Within HSE06, Li3BN2 (P42/mnm, #136) (under an applied pressure of 10 GPa) is found to have a frequency of the lowest Γ-point optical mode (negative values denote imaginary frequencies) of 128.5 1/cm.

Within r2SCAN, FrPtF6 (R-3m) (+2% biaxial strain in the (0001) plane) is found to have a frequency of the lowest Γ-point optical mode (negative values denote imaginary frequencies) of 40.76 1/cm.

Mg2La2Cu2Si3Ge (C2) (on the lattice of Mg2La2Ag2Si3Ge) was studied in r2SCAN, where its frequency of the lowest Γ-point optical mode (negative values denote imaginary frequencies) equals 73.40 1/cm.

Within HSE06+D3, AlBiCl6 (P312, #149) is found to have a frequency of the lowest Γ-point optical mode (negative values denote imaginary frequencies) of 24.59 1/cm.

Rb2MoCl4Br2 (I4/mmm, #139) was studied in PBEsol, where its frequency of the lowest Γ-point optical mode (negative values denote imaginary frequencies) equals 25.58 1/cm.

Within rVV10, YHBr2 (P63/mmc) (+1.2% biaxial strain in the (0001) plane) is found to have a frequency of the lowest Γ-point optical mode (negative values denote imaginary frequencies) of 20.91 1/cm.

MoPd3 (I4/mmm) was studied in PBEsol, where its frequency of the lowest Γ-point optical mode (negative values denote imaginary frequencies) equals 146.1 1/cm.

Li2TiN2 (P-3m1, #164) (+2.4% uniaxial deformation along [1-100], cell otherwise fixed) was studied in LDA+U, where its frequency of the lowest Γ-point optical mode (negative values denote imaginary frequencies) equals 177.2 1/cm, its one-third of the trace of the high-frequency dielectric tensor equals 8.589 and its long-wavelength refractive index n_∞ averaged over polarisation directions equals 2.931.

ordered Ta0.5Nb0.5Co2Al3 (I4/mmm, #139) was studied in PET-OMat-S (machine-learned potential), where its frequency of the lowest Γ-point optical mode (negative values denote imaginary frequencies) equals 118.2 1/cm.

Zr2CoSi2 (C2/m, #12) (-1% [100] uniaxial strain) was studied in PET-OMat-S (machine-learned potential), where its frequency of the lowest Γ-point optical mode (negative values denote imaginary frequencies) equals 127.8 1/cm.

Zn2SeTe (P3m1) (at 0.5 GPa) was studied in PBEsol, where its frequency of the lowest Γ-point optical mode (negative values denote imaginary frequencies) equals 27.53 1/cm.

La6As2SbBi3 (C2/m, #12) (under an applied pressure of 3 GPa) was studied in PBEsol, where its frequency of the lowest Γ-point optical mode (negative values denote imaginary frequencies) equals 44.24 1/cm.